Simulation summary

r2SCAN+rVV10 gives a single In adatom on clean TiC(100) (remark: this method missed its lab check on barriers) a hopping barrier along the easiest diffusion direction of 0.182 eV.

RPBE gives a single W adatom on Ag(111) under 1.5% of biaxial tension (remark: not checked against measurements) a hopping barrier along the easiest diffusion direction of 0.023 eV.

PBEsol predicts that an isolated W adatom on Ta(110) with 25% Ag in the top layer (remark: not checked against measurements; the added element's arrangement is assumed) has a hopping barrier along the easiest diffusion direction of 1.318 eV and an energy barrier for the exchange mechanism with a surface atom of 0.733 eV.

PBEsol predicts that a single N adatom on clean InAs(110) (remark: the same calculation in r2SCAN+rVV10 missed its lab check on barriers; the adatom is metastable, as it's lower once it enters or rearranges the surface; it may sink or react before it hops) has a hopping barrier along the easiest diffusion direction of 0.802 eV.

RPBE predicts that Pd/Au(111) (single adatom) (remark: the same calculation in r2SCAN+rVV10 missed its lab check on barriers) has a hopping barrier along the easiest diffusion direction of 0.107 eV.

RPBE predicts that a single Mo adatom on Cu(111) with Co in a quarter of its top layer (remark: not checked against measurements; functionals disagree on its spin; the added element's arrangement is assumed) has a hopping barrier along the easiest diffusion direction of 0.755 eV and an energy barrier for the exchange mechanism with a surface atom of 0.953 eV.

RPBE predicts that Pd/Mg(0001) (single adatom) (remark: the same calculation in r2SCAN+rVV10 missed its lab check on barriers) has a hopping barrier along the easiest diffusion direction of 0.065 eV.

r2SCAN+rVV10 predicts that H/Al(110) (single adatom) (remark: this method missed its lab check on barriers) has a hopping barrier along the easiest diffusion direction of 0.292 eV and an activation energy for adatom hopping in the second easiest direction of 0.425 eV.

r2SCAN+rVV10 gives a single Mo atom adsorbed on the Pt(111) surface at 1/4 ML S coverage (remark: not checked against measurements; a lower route may have been missed; the adatom is metastable, as it's lower once it enters or rearranges the surface; it has partly or wholly broken a bond of the surface; the program warned about an electronic state; the added element's arrangement is assumed) a hopping barrier along the easiest diffusion direction of 0.584 eV.

PBEsol predicts that Si/Ru(10-10) (single adatom) (remark: the same calculation in r2SCAN+rVV10 missed its lab check on barriers) has a hopping barrier along the easiest diffusion direction of 0.591 eV and an activation energy for adatom hopping in the second easiest direction of 1.305 eV.

rev-vdW-DF2 gives a single adatom of Mn on a one-layer-thick MoTe2 sheet (remark: the same calculation in r2SCAN+rVV10 missed its lab check on barriers; a closer site of lower spin may have been missed) a hopping barrier along the easiest diffusion direction of 0.188 eV.

RPBE gives one hafnium atom adsorbed on the bare (001) face of β-phase Mo2N (remark: the same calculation in r2SCAN+rVV10 missed its lab check on barriers) a hopping barrier along the easiest diffusion direction of 0.726 eV.

HSE06//r2SCAN+rVV10 predicts that Mn single adatom on one-layer WSe2, 1.5% biaxial stretch (remark: the same calculation in r2SCAN+rVV10 missed its lab check on barriers) has a hopping barrier along the easiest diffusion direction of 0.002 eV.

RPBE predicts that Bi/Ni(100) (single adatom) (remark: the same calculation in r2SCAN+rVV10 missed its lab check on barriers) has a hopping barrier along the easiest diffusion direction of 0.579 eV.

PBEsol predicts that one copper atom adsorbed on a 1T-phase ZrS2 monolayer (remark: the same calculation in r2SCAN+rVV10 missed its lab check on barriers) has a hopping barrier along the easiest diffusion direction of 0.682 eV.

r2SCAN+rVV10 gives Ta/Nb(100) (single adatom) (remark: this method missed its lab check on barriers) a hopping barrier along the easiest diffusion direction of 0.803 eV.

RPBE gives Hf/Rh(100) (single adatom) (remark: the same calculation in r2SCAN+rVV10 missed its lab check on barriers) a hopping barrier along the easiest diffusion direction of 0.934 eV and an energy barrier for the exchange mechanism with a surface atom of 1.267 eV.

RPBE gives a single Zr adatom on bare tetragonal W2N(001), of the β-Mo2N type (remark: the same calculation in r2SCAN+rVV10 missed its lab check on barriers; the surface is metastable, as it has a lower form) a hopping barrier along the easiest diffusion direction of 0.950 eV.

RPBE predicts that a single P adatom on Pd(111) (remark: the same calculation in r2SCAN+rVV10 missed its lab check on barriers; the slab's magnetism may be an artefact) has a hopping barrier along the easiest diffusion direction of 0.251 eV.

RPBE gives a single Pb adatom on TiN(111) with 1 ML of O occupying the sites of the next N layer (remark: the same calculation in r2SCAN+rVV10 missed its lab check on barriers; an idealized termination) a hopping barrier along the easiest diffusion direction of 0.255 eV.

PBEsol gives Y/W(100) (single adatom) (remark: the same calculation in r2SCAN+rVV10 missed its lab check on barriers) a hopping barrier along the easiest diffusion direction of 0.865 eV and an activation energy for adatom hopping in the second easiest direction of 1.117 eV.

rev-vdW-DF2 gives one yttrium atom adsorbed on the bare (0001) face of β-phase Si3N4 (remark: the same calculation in r2SCAN+rVV10 missed its lab check on barriers; the adatom is metastable, as it's lower once it enters or rearranges the surface; it may sink or react before it hops; the surface is metastable, as it has a lower form) a hopping barrier along the easiest diffusion direction of 1.747 eV.

HSE06//r2SCAN+rVV10 gives one sulfur atom adsorbed on a 1T-phase SnS2 monolayer (remark: the same calculation in r2SCAN+rVV10 missed its lab check on barriers) a hopping barrier along the easiest diffusion direction of 0.856 eV.

HSE06//r2SCAN+rVV10 predicts that a single Cu adatom on monolayer h-BN under 1.5% of biaxial tension (remark: the same calculation in r2SCAN+rVV10 missed its lab check on barriers) has a hopping barrier along the easiest diffusion direction of 0.075 eV.